neutral O atom interacting with a neutral Tc atom in vacuum, lowest electronic state found, relative to the separate atoms by scalar-relativistic PBE0 (remark: not checked against measurements) -> interaction potential at an internuclear distance of 0.15 Å 11250.5 eV, interaction potential at an internuclear distance of 0.2 Å 6599.4 eV, interaction potential at an internuclear distance of 0.25 Å 4134.7 eV, interaction potential at an internuclear distance of 0.3 Å 2696.6 eV, interaction potential at an internuclear distance of 0.35 Å 1829.5 eV, interaction potential at an internuclear distance of 0.4 Å 1288.9 eV
clean W(110) surface, reaction [C5H4N]* + Mo(PhEt)2 → [C5H4N]Mo(PhEt)* + PhEt (Mo(PhEt)2 = bis(ethylbenzene)molybdenum) at a full inhibitor layer of pyridine (bound by pyridine → C5H4N* + ½ H2; 4.7 per nm²), less one molecule per cell,, 1.48 nm² cell, gas at 10 Pa by transition-state theory on rev-vdW-DF2//r²SCAN+rVV10 (remark: not checked against measurements; a spectator ligand has slipped on or left its metal; a structure isn't fully relaxed; from a constrained structure, not a true saddle; the top may be a constrained point on the way into the layer; with estimated vibrations) -> log10(net TOF / s⁻¹) at 150 °C, without competing reactions -22.2, log10(net TOF / s⁻¹) at 250 °C, without competing reactions -18.6, log10(net TOF / s⁻¹) at 350 °C, without competing reactions -16.0